[HISS] monoclinic Ta4Nb2TiC7 (Cm, monoclinic): density of states within about 0.4 eV of the Fermi level = 0.277 states/eV per atom